Calculated properties

## VYGe(100) surface (#129), slab thickness = 3.9 Å
DFT (LDA) results
DOS near E_F (about ±0.2 eV): 1.275 states/eV per atom
spin polarization around the Fermi energy: -24.14 %
largest local magnetic moment (spin contribution): 0.416 μ_B

## Mo2W3GeSi9 (#42)
DFT-HSE06 results
DOS near E_F (about ±0.4 eV): 0.067 states/eV per atom